Calculated properties

Be$_5$Si$_2$N$_6$ (space group C222, orthorhombic) by r2SCAN with the gap of HSE06, with independent particles => largest principal value of the long-wavelength refractive index n$_∞$ 2.04, Wemple–DiDomenico oscillator energy 11.6 eV
BiMgBeO2(AsO4) (space group P21/c) by r2SCAN with the gap of HSE06, with independent particles => largest principal value of the long-wavelength refractive index n$_∞$ 1.96, Wemple–DiDomenico oscillator energy 9.4 eV
Zn(N$_3$)$_2$ (zinc diazide) (space group C2, monoclinic) by r2SCAN with the gap of HSE06, with independent particles => largest principal value of the long-wavelength refractive index n$_∞$ 2.10, Wemple–DiDomenico oscillator energy 7.5 eV
orthorhombic SrSnO3 (space group Pnma), gap: G0W0 by r2SCAN with the gap of G0W0 from r2SCAN, with independent particles => largest principal value of the long-wavelength refractive index n$_∞$ 1.89, Wemple–DiDomenico oscillator energy 10.4 eV
LuScAl$_2$O$_6$ (space group Pmc2$_1$, orthorhombic), gap: G0W0 by r2SCAN with the gap of G0W0 from r2SCAN, with independent particles => largest principal value of the long-wavelength refractive index n$_∞$ 1.87, Wemple–DiDomenico oscillator energy 13.1 eV
Lu3TaNb2O12 (space group C2/c) by r2SCAN with the gap of HSE06, with independent particles => largest principal value of the long-wavelength refractive index n$_∞$ 2.18, Wemple–DiDomenico oscillator energy 9.3 eV
Li2CaTiO4 (space group I-42m), gap: own by r2SCAN, with independent particles => largest principal value of the long-wavelength refractive index n$_∞$ 1.95, Wemple–DiDomenico oscillator energy 8.4 eV
zircon-type thorium(IV) silicate by r2SCAN with the gap of HSE06, with independent particles => largest principal value of the long-wavelength refractive index n$_∞$ 1.84, Wemple–DiDomenico oscillator energy 12.0 eV
TaBO$_4$ (tantalum orthoborate) (space group I4$_1$/a, tetragonal) by r2SCAN with the gap of HSE06, with independent particles => largest principal value of the long-wavelength refractive index n$_∞$ 2.23, Wemple–DiDomenico oscillator energy 9.1 eV
Hf$_7$Sn$_3$O$_{20}$ (space group P2/c, monoclinic) by r2SCAN with the gap of HSE06, with independent particles => largest principal value of the long-wavelength refractive index n$_∞$ 2.02, Wemple–DiDomenico oscillator energy 10.5 eV
TeO$_3$ (tellurium(VI) oxide) (space group R$\bar{3}$c, rhombohedral) by r2SCAN with the gap of HSE06, with independent particles => largest principal value of the long-wavelength refractive index n$_∞$ 2.08, Wemple–DiDomenico oscillator energy 7.3 eV
Hf$_6$Sn$_3$SiO$_{20}$ (space group P2/c, monoclinic) by r2SCAN with the gap of HSE06, with independent particles => largest principal value of the long-wavelength refractive index n$_∞$ 2.01, Wemple–DiDomenico oscillator energy 10.7 eV
AlSiS3 (space group P-1) by r2SCAN with the gap of HSE06, with independent particles => largest principal value of the long-wavelength refractive index n$_∞$ 2.36, Wemple–DiDomenico oscillator energy 6.9 eV
cubic lutetium sesquioxide, gap: G0W0 by r2SCAN with the gap of G0W0 from r2SCAN, with independent particles => largest principal value of the long-wavelength refractive index n$_∞$ 1.90, Wemple–DiDomenico oscillator energy 11.6 eV
LiBe$_2$InTe$_4$ (space group I$\bar{4}$, tetragonal) by r2SCAN+rVV10 with the gap of HSE06, with independent particles => largest principal value of the long-wavelength refractive index n$_∞$ 2.69, Wemple–DiDomenico oscillator energy 4.8 eV
Hf2TiO6 (space group I41/a) by r2SCAN with the gap of HSE06, with independent particles => largest principal value of the long-wavelength refractive index n$_∞$ 2.20, Wemple–DiDomenico oscillator energy 9.3 eV
gamma-BIBO (space group P2$_1$/c, monoclinic) by r2SCAN with the gap of HSE06, with independent particles => largest principal value of the long-wavelength refractive index n$_∞$ 2.01, Wemple–DiDomenico oscillator energy 9.2 eV
BeS (beryllium monosulfide) (space group P4$_2$/mnm, tetragonal) by r2SCAN+rVV10 with the gap of HSE06, with independent particles => largest principal value of the long-wavelength refractive index n$_∞$ 2.20, Wemple–DiDomenico oscillator energy 8.6 eV
La$_2$MgZrS$_6$ (space group P2$_1$/c, monoclinic) by r2SCAN+rVV10 with the gap of HSE06, with independent particles => largest principal value of the long-wavelength refractive index n$_∞$ 2.65, Wemple–DiDomenico oscillator energy 5.4 eV
HfZrS$_6$ (space group Pm, monoclinic) by r2SCAN+rVV10 with the gap of HSE06, with independent particles => largest principal value of the long-wavelength refractive index n$_∞$ 2.80, Wemple–DiDomenico oscillator energy 5.7 eV
kyawthuite (BiSbO4) (space group C2/c), gap: G0W0 by r2SCAN+rVV10 with the gap of G0W0 from r2SCAN, with independent particles => largest principal value of the long-wavelength refractive index n$_∞$ 2.17, Wemple–DiDomenico oscillator energy 8.9 eV
double perovskite lanthanum magnesium titanate by r2SCAN with the gap of HSE06, with independent particles => largest principal value of the long-wavelength refractive index n$_∞$ 2.12, Wemple–DiDomenico oscillator energy 9.0 eV
CuGaSi$_2$N$_4$ (space group Pc, monoclinic) by r2SCAN+rVV10 with the gap of HSE06, with independent particles => largest principal value of the long-wavelength refractive index n$_∞$ 2.19, Wemple–DiDomenico oscillator energy 9.1 eV
YBiMgGeO$_6$ (space group P2$_1$, monoclinic) by r2SCAN with the gap of HSE06, with independent particles => largest principal value of the long-wavelength refractive index n$_∞$ 2.15, Wemple–DiDomenico oscillator energy 8.6 eV